Simulation summary

Hf3Fe2Cu (P4/mmm)
functional: r2SCAN meta-GGA
density of states within about 0.2 eV of the Fermi level: 0.443 states/eV per atom

Ca2MnBiO6 (C2/m, #12)
functional: r2SCAN meta-GGA
density of states within about 0.2 eV of the Fermi level: 0.187 states/eV per atom
spin polarisation near the Fermi level: 4.20 %
largest spin moment on one atom: 2.931 μB

1T-platinum diselenide
functional: vdW-DF2
density of states within about 0.2 eV of the Fermi level: 0.084 states/eV per atom

TiTaRe4 (F-43m, #216)
functional: r2SCAN meta-GGA
density of states within about 0.2 eV of the Fermi level: 1.201 states/eV per atom

NbRh5 (Cmmm, #65)
functional: r²SCAN-L
density of states within about 0.2 eV of the Fermi level: 0.821 states/eV per atom

Ir5Ni (Cmmm, #65)
functional: DFT-LDA
density of states within about 0.2 eV of the Fermi level: 1.261 states/eV per atom

ZnInF6 (R-3), +2.4% uniaxial strain along [0001]
functional: MGGAC
density of states within about 0.2 eV of the Fermi level: 1.004 states/eV per atom

Sc2FeCo3 (R-3m, #166), +1.6% biaxial strain in the (0001) plane, other dimensions held
functional: DFT-LDA
density of states within about 0.2 eV of the Fermi level: 1.036 states/eV per atom
spin polarisation near the Fermi level: -13.03 %
largest spin moment on one atom: 1.606 μB

HfZr3Sb2P2 (P3m1), -1.5% biaxial strain in the (10-10) plane, other dimensions held
functional: vdW-DF
density of states within about 0.2 eV of the Fermi level: 0.247 states/eV per atom

Ni3AgCu2Al2 (Pmmm)
functional: r²SCAN+rVV10
density of states within about 0.2 eV of the Fermi level: 0.337 states/eV per atom

WInOCl4 (C2/m), on the lattice of WInOBr4
functional: OFR2
remark: doubtful: the average over energy may be far from the value at the Fermi level itself, and can even change the other way
density of states within about 0.2 eV of the Fermi level: 0.834 states/eV per atom

Al5Ni4 (I4/mmm, #139)
functional: DFT (PBEsol)
density of states within about 0.2 eV of the Fermi level: 0.390 states/eV per atom